Simulation summary

According to ωB97M(2)//PBE0-D3(BJ), the gas-phase reaction AuMe3(C2Me2) → AuMe3 + butyne (C2Me2: 2-butyne, butyne: 2-butyne) (remark: this method missed its lab check) has a bond dissociation enthalpy at 298 K of 93.6 kJ mol⁻¹.
According to ωB97M(2)//PBE0-D3(BJ), the gas-phase reaction Rh(iPr-amd)(C2H4)2 → Rh(C2H4)2 + iPr-amd (iPr-amd: N,N'-diisopropylacetamidinato) (remark: not checked against measurements; far from the other functionals) has a bond dissociation enthalpy at 298 K of 348.6 kJ mol⁻¹.
At the ωB97M-V//PBE0-D3(BJ) level, the gas-phase reaction TeEt2 → TeEt + Et shows a bond dissociation enthalpy at 298 K of 210.4 kJ mol⁻¹, a reaction Gibbs energy, Δ<sub>r</sub>G, at T = 298 K and p = 1 bar of 154 kJ mol⁻¹, a reaction Gibbs energy, Δ<sub>r</sub>G, at T = 500 K and p = 1 bar of 115 kJ mol⁻¹ and a reaction Gibbs energy, Δ<sub>r</sub>G, at T = 700 K and p = 1 bar of 76 kJ mol⁻¹.
According to ωB97M(2)//PBE0-D3(BJ), the gas-phase reaction AlMe3(NH3) → AlMe3 + NH3 (remark: this method missed its lab check) has a bond dissociation enthalpy at 298 K of 96.3 kJ mol⁻¹.
According to ωB97M-V//PBE0-D3(BJ), the gas-phase reaction TeH(SiMe3) → TeH + SiMe3 (remark: spin-orbit coupling is treated only roughly) has a bond dissociation enthalpy at 298 K of 284.6 kJ mol⁻¹, a reaction Gibbs energy, Δ<sub>r</sub>G, at T = 298 K and p = 1 bar of 242 kJ mol⁻¹, a reaction Gibbs energy, Δ<sub>r</sub>G, at T = 500 K and p = 1 bar of 213 kJ mol⁻¹ and a reaction Gibbs energy, Δ<sub>r</sub>G, at T = 700 K and p = 1 bar of 185 kJ mol⁻¹.
At the PBE0-D3(BJ) level, the gas-phase reaction ReF → Re + F (remark: a ground state's spin is unsure) shows a bond dissociation enthalpy at 298 K of 405.9 kJ mol⁻¹ and a reaction entropy at 298 K and 1 bar of 95 J/(mol K).
At the CCSD(T)//PBE0-D3(BJ) level, the gas-phase reaction ZnMe(Me-amd) → ZnMe + Me-amd (Me-amd: N,N'-dimethylacetamidinato) (remark: not checked against measurements; the program warned about an electronic state) shows a bond dissociation enthalpy at 298 K of 396.5 kJ mol⁻¹.
At the ωB97M-V//PBE0-D3(BJ) level, the gas-phase reaction Al(iPr-fmd)3 → Al(iPr-fmd)2 + iPr-fmd (iPr-fmd: N,N'-diisopropylformamidinato) (remark: not checked against measurements) shows a bond dissociation enthalpy at 298 K of 495.0 kJ mol⁻¹, a reaction Gibbs energy, Δ<sub>r</sub>G, at T = 298 K and p = 1 bar of 418 kJ mol⁻¹, a reaction Gibbs energy, Δ<sub>r</sub>G, at T = 500 K and p = 1 bar of 365 kJ mol⁻¹ and a reaction Gibbs energy, Δ<sub>r</sub>G, at T = 700 K and p = 1 bar of 313 kJ mol⁻¹.
At the r2SCAN-D4//PBE0-D3(BJ) level, the gas-phase reaction SnMe3Br → SnMe2Br + Me shows a bond dissociation enthalpy at 298 K of 259.3 kJ mol⁻¹.
At the CCSD(T)//PBE0-D3(BJ) level, the gas-phase reaction Hf(iPr)Cl3 → HfCl3 + iPr (remark: not checked against measurements) shows a bond dissociation enthalpy at 298 K of 289.8 kJ mol⁻¹.
At the CCSD(T)//PBE0-D3(BJ) level, the gas-phase reaction AlCl2(OtBu) → AlCl(OtBu) + Cl (remark: not checked against measurements) shows a bond dissociation enthalpy at 298 K of 486.5 kJ mol⁻¹.
According to CCSD(T)//PBE0-D3(BJ), the gas-phase reaction Mg(iPrCp)2 → Mg(iPrCp) + iPrCp (remark: not checked against measurements) has a bond dissociation enthalpy at 298 K of 340.0 kJ mol⁻¹.
At the r2SCAN-D4//PBE0-D3(BJ) level, the gas-phase reaction SnCl(OiPr)3 → Sn(OiPr)3 + Cl shows a bond dissociation enthalpy at 298 K of 358.8 kJ mol⁻¹.
At the r2SCAN-D4//PBE0-D3(BJ) level, the gas-phase reaction Rh(thd)(cod) → Rh(cod) + thd (cod: 1,5-cyclooctadiene, thd: 2,2,6,6-tetramethyl-3,5-heptanedionato) (remark: not checked against measurements) shows a bond dissociation enthalpy at 298 K of 438.5 kJ mol⁻¹.
According to PBE0-D3(BJ), the gas-phase reaction Be(NH2)2 → Be(NH2) + NH2 (remark: not checked against measurements) has a bond dissociation enthalpy at 298 K of 470.7 kJ mol⁻¹ and a reaction entropy at 298 K and 1 bar of 158 J/(mol K).
According to CCSD(T)//PBE0-D3(BJ), the gas-phase reaction B(NH2)2(NMe2) → B(NH2)(NMe2) + NH2 (remark: not checked against measurements) has a bond dissociation enthalpy at 298 K of 510.0 kJ mol⁻¹.
At the r2SCAN-D4//PBE0-D3(BJ) level, the gas-phase reaction CrBr4 → CrBr3 + Br shows a bond dissociation enthalpy at 298 K of 233.9 kJ mol⁻¹.
At the CCSD(T)//PBE0-D3(BJ) level, the gas-phase reaction PH2(SH) → PH2 + SH (remark: not checked against measurements) shows a bond dissociation enthalpy at 298 K of 269.8 kJ mol⁻¹.
At the ωB97M-V//PBE0-D3(BJ) level, the gas-phase reaction Te(SMe)2 → Te(SMe) + SMe (remark: not checked against measurements) shows a bond dissociation enthalpy at 298 K of 204.1 kJ mol⁻¹, a reaction Gibbs energy, Δ<sub>r</sub>G, at T = 298 K and p = 1 bar of 154 kJ mol⁻¹, a reaction Gibbs energy, Δ<sub>r</sub>G, at T = 500 K and p = 1 bar of 119 kJ mol⁻¹ and a reaction Gibbs energy, Δ<sub>r</sub>G, at T = 700 K and p = 1 bar of 84 kJ mol⁻¹.
According to CCSD(T)//PBE0-D3(BJ), the gas-phase reaction CoCp(CO)(NMe3) → CoCp(CO) + NMe3 (remark: a ground state's spin is unsure; a large T1 diagnostic) has a bond dissociation enthalpy at 298 K of 71.2 kJ mol⁻¹.
At the ωB97M-V//PBE0-D3(BJ) level, the gas-phase reaction AlMeCl2(OMe2) → AlMeCl2 + Me2O (remark: this method missed its lab check) shows a bond dissociation enthalpy at 298 K of 117.1 kJ mol⁻¹, a reaction Gibbs energy, Δ<sub>r</sub>G, at T = 298 K and p = 1 bar of 70 kJ mol⁻¹, a reaction Gibbs energy, Δ<sub>r</sub>G, at T = 500 K and p = 1 bar of 38 kJ mol⁻¹ and a reaction Gibbs energy, Δ<sub>r</sub>G, at T = 700 K and p = 1 bar of 7 kJ mol⁻¹.
According to ωB97M(2)//PBE0-D3(BJ), the gas-phase reaction Pb(OMe)2 → Pb(OMe) + OMe (remark: not checked against measurements) has a bond dissociation enthalpy at 298 K of 275.3 kJ mol⁻¹.
According to r2SCAN-D4//PBE0-D3(BJ), the gas-phase reaction TeMe(OSiMe3) → TeMe + OSiMe3 (remark: not checked against measurements; spin-orbit coupling is treated only roughly) has a bond dissociation enthalpy at 298 K of 252.5 kJ mol⁻¹.
At the ωB97M(2)//PBE0-D3(BJ) level, the gas-phase reaction SeH(NCO) → SeH + NCO (remark: not checked against measurements) shows a bond dissociation enthalpy at 298 K of 249.6 kJ mol⁻¹.